Calculated properties

crystal, space group, system, method, remark, result
HfZrO₄, Pc, "hafnium monovacancy, polar orthorhombic phase, Hf and Zr in alternate (001) planes, charge -1, spin 1/2, about C1 symmetry, nucleus: Zr with 7 O at 2.05 to 2.33 Å, 4.18 Å from the atom with the most spin", DD-PBE0 on HSE06 geometries, the state is in doubt, quadrupolar coupling constant of ⁹¹Zr -26.0 MHz; integrated spin magnetization in the atom's Voronoi volume 0.000 electrons
m-ZrO₂, -, "oxygen interstitial, charge +1, spin 1/2, about C1 symmetry, nucleus: Zr with 8 O at 2.10 to 2.30 Å, 2.19 Å from the atom with the most spin", hybrid DFT (HSE06), "this charge is never the stable one; the sign means little, as η is near 1", quadrupolar coupling constant of ⁹¹Zr 33.2 MHz; asymmetry parameter of the electric-field-gradient (EFG) tensor 0.91